Compound; Space group; measured; Method; Remark; Result
GaAlO3; R-3c; -; GGA-PBEsol; without LO-TO splitting; highest Γ-point phonon frequency 711 cm⁻¹
CaCu5-type LaCo5; P6/mmm; saturation moment per atom = 1.18 μB (CaCu5 type); LDA; -; net magnetization 1.08 Bohr magnetons per atom